Q: What does PBE+rVV10L give for the 2H-AlP (11-20) surface (t$_{film}$ = 15.5 Å) (remark: doubtful: it includes the strain energy of another functional's geometry)?
A: The surface energy is 0.96 J/m².

Task: estimate the DFT-r2SCAN result for a neutral O vacancy defect (VO) in spinel CdGa$_{2}$O$_{4}$ (28 atoms per supercell).
Answer: mean outward shift of the defect site's first shell of neighbours -0.101 Å and largest shift of a host atom 0.558 Å

Task: estimate the DFT-PBEsol result for the monoclinic CoNiSi$_{4}$ (001) surface [No. 12] (t$_{film}$ = 12.9 Å).
Answer: density of states within about 0.2 eV of the Fermi level 0.367 states/eV per atom

Q: What does DFT-r2SCAN give for the orthorhombic Ga$_{2}$AlAs$_{3}$ (010) surface [No. 44] (t$_{film}$ = 12.1 Å) (remark: doubtful: it includes the strain energy of another functional's geometry)?
A: The surface energy is 0.71 J/m².